Crystal, Space group, System, Functional, Remark, Result
amorphous 1:3:6 indium-gallium-zinc oxide, -, "O atom (bonded to 2 Ga and 1 Zn; to 2 Ga and 2 Zn without the defect; 2.87 Å from the defect) at an O vacancy holding one H (charge -1; as H on metal; the missing O was bonded to 1 In, 1 Ga and 1 Zn; nearest metals Ga at 2.1 Å, Zn at 2.3 Å, Zn at 3.1 Å, In at 3.4 Å and Zn at 3.5 Å)", r2SCAN meta-GGA, "not checked against measurements; a learned potential made the glass; it may ionize in a larger cell; metals trap two of the electrons, and in HSE06 such forms are almost never as stable as charge +1; without the cell's charged background, about 0.2 eV higher per unit of positive charge; with the core hole its sign may differ", initial-state O 1s core-level binding energy shift relative to the O average in the defect-free film 0.05 eV; initial-state ΔBE(O 1s) vs. the same atom without the defect -0.41 eV
Si28B24N54C8H10 model of amorphous SiBCN with 8 at.% hydrogen, -, "one triplet O2 molecule, guest stationary in the most stable position of one cell, its centre 2.82 Å from the nearest atom of the empty glass, nearest guest–host pair O–H at 2.57 Å", r2SCAN+rVV10, the glass is a bond-switching model; the search can miss sites where the gas takes an electron or reacts, q_Bader(molecule) -0.03 e; molecular spin moment ratio μ_mol/μ_free 0.99; bond distance within the molecule 1.226 Å; greatest distance moved by any atom of the glass 0.02 Å; strain energy of the glass network 0.00 eV
"MFM capacitor at V = 0 (film: Pca21 HfO2 (001), both electrodes: IrO2 (100) with O termination)", -, "8 cation planes thick, rutile IrO2 strained to fit the film, abrupt single-domain model, polarization counted from cubic fluorite", r2SCAN+rVV10, the same calculation in HSE06 missed its lab check; the electrode is strained by up to 5.1%; the film became distorted at an interface, electron barrier height for polarization directed away from the interface 3.97 eV; electron Schottky barrier height with polarization pointing toward the interface 2.04 eV; EF − EV at the interface that the polarisation points away from 0.97 eV; hole barrier height for polarization directed toward the interface 2.90 eV
amorphous oxide of In and Zn in the atomic ratio 5:1, -, "In atom (bonded to 6 O; to 5 O without the defect; 3.95 Å from the defect) at an O vacancy holding one H (charge +1; as H on metal; the missing O was bonded to 4 In; nearest metals In at 2.2 Å, In at 2.3 Å, In at 2.5 Å, In at 2.7 Å and Zn at 2.9 Å)", r2SCAN meta-GGA, "such values missed their lab check, which had only other elements; a learned potential made the glass", ¹¹⁵In quadrupole coupling C_Q (eQV_zz/h) 252 MHz; electric-field-gradient (EFG) asymmetry η 0.20
the reaction Si2H6* → 2 SiH3* on Si-terminated C54-TiSi2(111) precovered with 8.8 Si per nm², -, 1.36 nm² cell, harmonic transition-state theory on optB88-vdW//rev-vdW-DF2, the same calculation in rev-vdW-DF2 missed its lab check on clean surfaces' barriers, log10 of the rate constant of the forward reaction in s⁻¹ at 200 °C 1.6; log10 of the rate constant of the forward reaction in s⁻¹ at 300 °C 3.4; log10 of the rate constant of the forward reaction in s⁻¹ at 400 °C 4.7; log10 of the backward rate constant in site⁻¹ s⁻¹ at 300 °C and unit coverages -3.3; common logarithm of the reaction probability per molecule striking the surface from the gas at 300 °C -8.1
perovskite SrTiO3:Zr (1 Zr_Ti per 4 f.u.), -, "monodomain P1 phase in a (110) film, misfit strain um = -2%, pseudocubic axes a ≤ b, constant-strain conditions, T = 0 K", DFT-LDA, "the same calculation in r2SCAN+rVV10 missed its lab check; for one orientation of the dopants; the cell is polar, so this may be a frozen ferroelectric's response; omits the quantum motion that keeps real SrTiO3 non-polar", smallest eigenvalue of the static dielectric tensor 90.8; intermediate principal static relative permittivity 125; max. principal static k-value 229
BaCdGe, "P63/mmc, no. 194", r2SCAN-relaxed structure, LAK + Boltzmann transport with a constant mean free path, "the same calculation in r2SCAN missed its lab check; its Fermi surface is small, so slight doping could change this greatly; the mean Hall coefficient's sign depends on the scattering that is assumed; so anisotropic that a polycrystal's value can lie far from the mean", "initial slope dρ_H/dB of the ordinary Hall resistivity for B ∥ a at 295 K (negative if electron-like) -112 ×10⁻¹⁰ m³/C; normal Hall coefficient at 295 K in a weak magnetic field parallel to c (negative for n-type conduction) 85.1 ×10⁻¹⁰ m³/C; ordinary Hall coefficient R0 in the weak-field limit at 295 K, averaged over directions (negative for electron-like carriers) -46.1 ×10⁻¹⁰ m³/C"
gas-phase reaction InH2(NMe2) → InH(NMe2) + H, -, -, a collision-limit estimate on ωB97M(2)//PBE0-D3(BJ), not checked against measurements, "upper-bound log10 k(p→∞) at 200 °C, with k in s⁻¹ -16.4; upper-bound log10 k(p→∞) at 300 °C, with k in s⁻¹ -10.6; upper-bound log10 k(p→∞) at 400 °C, with k in s⁻¹ -6.5"
gas-phase dissociative electron attachment e⁻ + Ga(tBu)3 → Ga(tBu)2⁻ + tBu, -, -, PBE0-D3(BJ)//ωB97X-D3(BJ), not checked against measurements, thermochemical reaction threshold ΔE(0 K) 1.27 eV
[Y(C2H3O2)(H2O)6]2+ (solvent: water), -, "dodecahedral, singlet, ligand bound by 2 carboxyl O; ligand, in any protonation state: acetate", ωB97M-V/SMD//B3LYP-D4 with no outer waters, -, lowest Y–O(carboxyl) Wiberg bond index 0.31; highest WBI among the bonds from Y to the ligand's carboxyl O atoms 0.34; lowest Y–H2O bond order (Wiberg) 0.30; highest WBI among the Y–H2O bonds 0.33
cleavage of the Ge–H bond in the germanium cluster model GeH(GeH3)2–H by HF in aqueous solution, -, "3 more waters included explicitly, 1 mol dm⁻³ etchant, proceeds directly with no adduct", r2SCAN-D4/SMD//B3LYP-D4, this method missed its lab check; ωB97M-V's barriers for Ge and SiGe are far above those from measured etch rates, largest free energy barrier at 25 °C measured from the reactants or any preceding minimum 128.6 kJ/mol; log10(k_Eyring/s⁻¹) per bond at 25 °C with 1 mol/L etchant -9.7
gas-phase dissociation Sn(tBu)(NMe2)3 → Sn(NMe2)3 + tBu, -, -, B2GP-PLYP-D3(BJ)//ωB97X-D3(BJ), not checked against measurements, BDE at 0 K 2.24 eV
2H-WSe2, -, Ge(W), HSE06 hybrid DFT, -, "shortest Ge–Se bond length, q = +1 2.53 Å; off-center distance of the Ge dopant, charge state +1 0.06 Å; shortest Ge–Se bond length, q = 0 2.44 Å; off-center distance of the Ge dopant, charge state 0 0.65 Å; shortest Ge–Se bond length, q = -1 2.44 Å; off-center distance of the Ge dopant, charge state -1 0.63 Å"
a free-standing (110) film of 8 cation layers cut from monoclinic (P21/c) Hf0.5Zr0.5O2, -, "Hf and Zr in alternate planes, with 2 × (O replaced by 2 F) on each face per 38 Å² cell", r2SCAN+rVV10, not checked against measurements, effective coordination number (ECoN) of cation layer 7 from the higher-vacuum-level surface 6.8; effective coordination number (ECoN) of cation layer 8 from the higher-vacuum-level surface 5.5
gaseous HfI(NMe2)3, -, name: tris(dimethylamido)iodohafnium, ωB97M-V without VV10//ωB97X-D3(BJ), not checked against measurements, average static electronic dipole polarizability 27.2 Å^3
clean MgO(100) slab, -, "surface O atom (bonded to H and 5 Mg; donating 2 H bonds to O; 0.1 Å above the adsorbate-free surface's top heavy atom) beside reacted acetic acid (split into C2H3O2 (on Mg) and H (on O)), surface coverage 0.71 nm⁻²", HSE06 ΔSCF on r2SCAN+rVV10 geometries, other products may be lower, oxygen 1s ionisation energy referred to the adsorbate-free surface's vacuum level after calibration against a single measured line 536.09 eV; O 1s BE shift from the substrate signal 2.39 eV